Calculated properties

According to PBEsol, a neutral Ta_{Mo} center (next to 3 C and 3 N) in Ta₂Mo₂CN₃ [P3m1, trigonal] (32-atom supercell) has a N(E) within ~0.4 eV of EF of 0.314 states/eV per atom. At the r2SCAN level, a Zr_{Ti} center in TiNbCo₄Al₂ [P4̄m2, tetragonal] (site fraction 1/4) shows a N(E) within ~0.4 eV of EF of 0.766 states/eV per atom. According to optB86b-vdW, a neutral Zr_{Se} center (4-fold site) in ScZr₄Se₈ [R3̄m, rhombohedral] (26-atom supercell) has a N(E) within ~0.4 eV of EF of 0.512 states/eV per atom. According to vdW-DF3-opt1, TiNi₂ZnAl₄ [I4/mmm, tetragonal] has a N(E) within ~0.4 eV of EF of 0.427 states/eV per atom. At the LDA level, Co substituting for Ag in Ag2IrF6 [P-31m] (1 in 6) shows a N(E) within ~0.4 eV of EF of 0.671 states/eV per atom, a spin polarization around the Fermi energy of -40.20 %, a total spin moment ms of the cell of 4.995 μ_B and a highest spin moment of any atom of 2.640 μ_B. At the rev-vdW-DF2 level, Ti2TaMoS8 [Imm2] shows a N(E) within ~0.4 eV of EF of 0.446 states/eV per atom. According to rVV10, SbGaTe₃ [P1̄, triclinic] has a N(E) within ~0.4 eV of EF of 0.233 states/eV per atom. At the HSE06 level, Ga substituting for B in Ti2TaB6 [P6/mmm] (1 in 18) shows a N(E) within ~0.4 eV of EF of 0.193 states/eV per atom. At the r2SCAN+rVV10 level, an As_{Sn} center (site 2 of 6) in Sn₃Ge₄ [P1, triclinic] (site fraction 1/12) shows a N(E) within ~0.4 eV of EF of 0.159 states/eV per atom. According to HSEsol, TaRu₂Pt [P4/mmm, tetragonal] has a N(E) within ~0.4 eV of EF of 0.509 states/eV per atom. According to r2SCAN, a neutral C_{N} center in VTi₃C₃N [R3m, rhombohedral] (32-atom supercell) has a N(E) within ~0.4 eV of EF of 0.293 states/eV per atom. At the HSE06 level, a neutral Mo_{Nb} center in Nb₂MoCu [P4/mmm, tetragonal] (32-atom supercell) shows a N(E) within ~0.4 eV of EF of 0.595 states/eV per atom. At the optB88-vdW level, a neutral V_{Y} center in YTiIr₂Al [I4̄m2, tetragonal] (25-atom supercell) shows a N(E) within ~0.4 eV of EF of 0.679 states/eV per atom. At the r2SCAN+D3(BJ)-ATM level, Ta substituting for Au in Au3Cu [Pm-3m] (1 in 24) shows a N(E) within ~0.4 eV of EF of 0.369 states/eV per atom. According to r2SCAN, AgRa2ReS4O2 [I4/mmm] has a N(E) within ~0.4 eV of EF of 0.326 states/eV per atom. According to LDA, a neutral Fe-on-Ta antisite in TaFe [Pm-3m] (32-atom cell) has a N(E) within ~0.4 eV of EF of 0.894 states/eV per atom, a spin polarization around the Fermi energy of 41.86 %, a total spin moment ms of the cell of 17.16 μ_B and a highest spin moment of any atom of 2.679 μ_B. According to rev-vdW-DF2, Zr2PdSb3 [P-4m2] has a N(E) within ~0.4 eV of EF of 0.550 states/eV per atom. According to r2SCAN+SOC, a neutral Znᵢ center in SrZn₄Si₃ [P4/mmm, tetragonal] (32-atom supercell) has a N(E) within ~0.4 eV of EF of 0.195 states/eV per atom. At the r2SCAN level, NbTa₄Mo₄ [Imm2, orthorhombic] shows a N(E) within ~0.4 eV of EF of 0.757 states/eV per atom and an E_mix (ref. NbMo₈ and NbTa₈, both I4/mmm) of -136.0 meV/atom. According to HSE06, a Cd_{Zn} center in ZrCo₂Zn [P4/mmm, tetragonal] (site fraction 1/8) has a N(E) within ~0.4 eV of EF of 0.183 states/eV per atom. According to rVV10, As substituting for Te (site 2 of 2) in Pt2S2SeTe [P3m1] (1 in 6) has a N(E) within ~0.4 eV of EF of 0.254 states/eV per atom. At the optPBE-vdW level, La₆Cu₃Zn₁₁InGa₉ [P2, monoclinic] (remark: doubtful: the average over energy may be far from the value at the Fermi level itself, and can even change the other way) shows a N(E) within ~0.4 eV of EF of 0.438 states/eV per atom. At the r2SCAN+D3(BJ)+SOC level, Ba₂Ag₃GaAl₄ [P4̄m2, tetragonal] shows a N(E) within ~0.4 eV of EF of 0.531 states/eV per atom. According to PBEsol, Mn3SiGe [R-3m] has a N(E) within ~0.4 eV of EF of 0.958 states/eV per atom, a spin polarization around the Fermi energy of 39.25 %, a highest spin moment of any atom of 0.994 μ_B and an E_mix (ref. Mn₃Ge₂ and Mn₃Si₂, both R3̄m) of -9.050 meV/atom. At the LDA level, a neutral Au_{U} center in UAuCu₄ [F4̄3m, cubic] (24-atom supercell) (remark: not the ground state) shows a N(E) within ~0.4 eV of EF of 1.256 states/eV per atom, a spin polarization around the Fermi energy of 54.97 %, a total spin moment ms of the cell of 4.639 μ_B and a highest spin moment of any atom of 1.374 μ_B. According to rev-vdW-DF2, TiSn₂S₂SeTe₃ [P1, triclinic] has a N(E) within ~0.4 eV of EF of 0.480 states/eV per atom and an E_mix (ref. Ti₃S₂SeTe₃ and Sn₃S₂SeTe₃, both R3) of 12.71 meV/atom. At the r2SCAN level, an In_{Zn} center in Ag₅ZnSb [P4/mmm, tetragonal] (25% In doping) (remark: doubtful) shows a N(E) within ~0.4 eV of EF of 0.329 states/eV per atom. At the r2SCAN+SOC level, SnSi5C2Ge4 [P3m1] shows a N(E) within ~0.4 eV of EF of 0.071 states/eV per atom. According to r2SCAN, a neutral Ag_{In} center in AuAg₆In₂ [C2/m, monoclinic] (36-atom supercell) has a N(E) within ~0.4 eV of EF of 0.271 states/eV per atom. According to PBEsol, a Pb_{Hg} center in TaHg₃ [Pm3̄m, cubic] (8.33% Pb doping) has a N(E) within ~0.4 eV of EF of 0.360 states/eV per atom. At the PBEsol level, a Ni_{Pd} center in PdGa₄Al [I4/mcm, tetragonal] (site fraction 1/4) (remark: doubtful) shows a N(E) within ~0.4 eV of EF of 0.264 states/eV per atom. According to HSE03+SOC, a Nb_{Ta} center in Zr₂TaMoC₄ [P1, triclinic] (site fraction 1/4) (remark: doubtful: the cells may differ in a second way, such as a distortion that only some of them made, so their differences needn't come from the stated change) has a N(E) within ~0.4 eV of EF of 0.277 states/eV per atom.